Simulation summary

Crystal	System	Method	Result
rutile GeO2	platinum-for-germanium substitution	HSE06 hybrid DFT	nearest-neighbor Pt-O distance (charge state +1) 1.91 Å; platinum displacement from the lattice site in the +1 charge state 0.01 Å; nearest-neighbor Pt-O distance (charge state 0) 1.96 Å; platinum displacement from the lattice site in the 0 charge state 0.01 Å
C-type Dy2O3	platinum-for-dysprosium substitution, on the 24d site with 6 O neighbours at a mean 2.28 Å	DD-RSH-CAM	nearest-neighbor Pt-O distance (charge state 0) 2.02 Å; platinum displacement from the lattice site in the 0 charge state 0.15 Å; nearest-neighbor Pt-O distance (charge state -1) 1.98 Å; platinum displacement from the lattice site in the -1 charge state 0.82 Å; nearest-neighbor Pt-O distance (charge state -3) 2.00 Å; platinum displacement from the lattice site in the -3 charge state 1.31 Å